First-principles data

We ran r²SCAN+rVV10 on tetragonal KSrAs (potassium strontium arsenide) (P4/nmm) and found that its density is 3.56 g/cm³ and its cohesive energy is 2.90 eV/atom.

We ran r²SCAN+rVV10 on monoclinic TiWO10P2 (Pc) and found that its largest Brillouin figure n⁷p²/ρv is 246.1 10⁻⁹ m² s/kg, its change of the mean refractive index with pressure is 3.68 10⁻³ per GPa, its largest stress-optic coefficient is 9.07 per TPa and its largest acousto-optic figure of merit for longitudinal sound is 3.70 10⁻¹⁵ s³/kg.

When tetragonal Cu7Sb (copper antimonide) (P4/mmm) is calculated with GGA-PBEsol, the phonon-limited resistivity at 300 K along the best direction is 5.97 μΩ cm, the ratio of the highest to the lowest resistivity by direction is 1.22, the phonon-limited resistivity at 77 K by Ziman's formula is 1.20 μΩ cm, the rise of the phonon-limited resistivity with temperature at 300 K is 0.35 % per K, the Drude lifetime of the electrons at 300 K is 15.8 fs and the plasma energy in PBEsol is 6.99 eV.

When hexagonal Ba2AsCl (P6_3/mmc) is calculated with r²SCAN+rVV10, the energy of formation is -2.00 eV/atom.